{"compound": "calcium carbonate-IIIb", "system": "neutral point defect V_Ca (8-fold site), 40 atoms per supercell, pure elements as reference", "method": "HSE", "remark": "doubtful: it includes the strain energy of another functional's geometry", "formation enthalpy [eV]": 11.32}
{"compound": "Ni₂Co₅Rh", "space_group": "Pmmn", "method": "PBEsol+DMFT", "calculated E_gap [eV]": 0.00}
{"compound": "Au₃Pd₁₂Mn", "space_group": "P4/mmm", "method": "r²SCAN", "remark": "doubtful", "spin polarization near the Fermi level [%]": -11.97}
{"compound": "IrRuO₄", "space_group": "I4₁md", "system": "neutral point defect Hᵢ, 24 atoms per supercell", "method": "PBEsol+DMFT", "largest screened d-shell local moment in the paramagnetic phase [μB]": 0.349, "max. instantaneous d moment [μB]": 1.485}
{"compound": "AgAuCa₂", "space_group": "Fm3̄m", "system": "neutral point defect V_Ag, 32 atoms per supercell", "method": "r2SCAN+SOC", "mean density of states in a window of roughly ±0.4 eV centred on E_F [states/eV per atom]": 0.588}
{"compound": "Pb₄S₃Se", "space_group": "P1̄", "system": "neutral point defect V_Se, 32 atoms per supercell, pure elements as reference", "method": "r²SCAN", "remark": "doubtful", "formation enthalpy [eV]": 2.43}
{"compound": "ScGe₂TaO₈", "space_group": "I4̄m2", "system": "point defect S_O (site 1 of 2), 1 out of 32", "method": "SOGGA", "remark": "doubtful: it includes the strain energy of another functional's geometry", "substitutional energy [eV]": 4.19}
{"compound": "In2GaAlSe6", "space_group": "C2/c", "system": "(001) surface, 10.5 Å film", "method": "DFT-LDA", "calculated minimum direct band gap [eV]": 1.321}